Computed values

According to DFT-HSE06, CdGaSbTe in R3m, No. 160 (temperature: 300) has a lattice thermal conductivity along the most conductive direction at 300 K from the Boltzmann transport equation with HSE06 of 8.64 W/mK, an average isotopically pure lattice thermal conductivity at 300 K (BTE, HSE06) of 8.18 W/mK, a HSE06-BTE ratio of four-phonon to total scattering for heat-conducting modes at T = 300 K of 17.7 %, a phonon mean free path at 50% cumulative lattice thermal conductivity at 300 K (BTE, HSE06) of 65.2 nm, an aa component of the lattice thermal conductivity tensor at 300 K (phonon Boltzmann equation, DFT-HSE06) of 8.64 W/mK and a HSE06 phonon thermal conductivity in the b direction at 300 K from Boltzmann transport theory of 8.64 W/mK. At the DFT-r2SCAN level, La5Pd2Al3 intermetallic in Cmcm, No. 63 shows a volume per atom of 27.2 Å³ per atom. At the DFT-r2SCAN level, KNa2AgO2 in Pnnm shows a net spin moment of 0.00 μB/atom. According to DFT-r2SCAN, NaBa6 intermetallic in P-1, No. 2 (remark: the magnetic order is undecided) has a highest magnetic moment on any atom of 0.12 μ_B, a saturation magnetisation μ_0M_s of 0.02 T and a Fermi-level spin polarization magnitude of 19 %. According to Meep, on r2SCAN+rVV10, the indium bismuth antimonide In2BiSb in I-42d, No. 122 has a contrast for dense lines and spaces on the mask of 92.9 % and a mask ΔBF between two pitches of 16.4 nm. According to DFT-r2SCAN, Ta2MnAl3 in P63/mmc has a ΔE_f of -0.36 eV atom⁻¹. At the r2SCAN with the coupling to phonons level, Y3InN in Pm-3m shows an electronic heat capacity coefficient calculated with r2SCAN, after any correction for spin-orbit interaction of 5.65 mJ/(mol K²). At the r2SCAN+U with the gap of HSE06, with independent particles level, the strontium yttrium copper oxide SrY2Cu2O6 in I4/mmm, No. 139 shows a k_film(193 nm) of 0.36 and an optical constant n of the film at a wavelength of 193 nm of 2.02.